Computed values

crystal; symmetry; system; functional; result
orthorhombic CaZrO3; Pnma; +2.4% biaxial strain in the (010) plane; DFT (r2SCAN); calculated minimum vertical band gap 4.366 eV
PtS3SeZr; Pm, no. 6; -; hybrid DFT (HSE06); "calculated minimum vertical band gap 1.626 eV; median optical transition energy E_med 4.299 eV"